Within r2SCAN+rVV10, Br4Cs2InNa [P2/m] is found to have a mean Bader charge (Cs) of 0.82 e, a mean Bader charge (Na) of 0.89 e, a mean Bader charge (In) of 0.71 e and a mean Bader charge (Br) of -0.81 e.
Co2GeLa6 [Immm] was studied in r2SCAN, where its mean Bader charge (La) equals 0.77 e, its mean Bader charge (Co) equals -1.46 e and its mean Bader charge (Ge) equals -1.72 e.
Within r2SCAN, CoNiSi4 [R-3m] is found to have a mean Bader charge (Co) of -1.14 e, a mean Bader charge (Ni) of -1.09 e and a mean Bader charge (Si) of 0.56 e.
Within r2SCAN, Ge3La2MnNi4 [P-4m2] is found to have a mean Bader charge (La) of 1.51 e, a mean Bader charge (Mn) of 0.48 e, a mean Bader charge (Ni) of -0.51 e and a mean Bader charge (Ge) of -0.48 e.
Within r2SCAN+rVV10, CsRbSe4W [P21/m] is found to have a mean Bader charge (Cs) of 0.82 e, a mean Bader charge (Rb) of 0.81 e, a mean Bader charge (W) of 1.47 e and a mean Bader charge (Se) of -0.78 e.
CoRuScTi [F-43m] was studied in r2SCAN, where its mean Bader charge (Sc) equals 1.48 e, its mean Bader charge (Ti) equals 1.34 e, its mean Bader charge (Co) equals -1.01 e and its mean Bader charge (Ru) equals -1.81 e.
Ba2PtSi [P21/m] was studied in r2SCAN, where its mean Bader charge (Ba) equals 1.16 e, its mean Bader charge (Pt) equals -1.77 e and its mean Bader charge (Si) equals -0.54 e.
Within r2SCAN+U, Cr2CuO5 [C2/c] is found to have a mean Bader charge (Cu) of 1.20 e, a mean Bader charge (Cr) of 2.07 e and a mean Bader charge (O) of -1.07 e.
Within r2SCAN, CoTi4Zn [P4/mmm] is found to have a mean Bader charge (Ti) of 0.64 e, a mean Bader charge (Co) of -1.48 e and a mean Bader charge (Zn) of -1.08 e.
Within r2SCAN, ordered Zr0.75Ti0.25As0.5P0.5 [P3m1] is found to have a mean Bader charge (Zr) of 1.68 e, a mean Bader charge (Ti) of 1.49 e, a mean Bader charge (As) of -1.44 e and a mean Bader charge (P) of -1.82 e.
Hf3Te2 [I4/mmm] was studied in r2SCAN+rVV10, where its mean Bader charge (Hf) equals 0.73 e and its mean Bader charge (Te) equals -1.09 e.
InSe [Pmmn] was studied in r2SCAN+rVV10, where its mean Bader charge (In) equals 0.85 e and its mean Bader charge (Se) equals -0.85 e.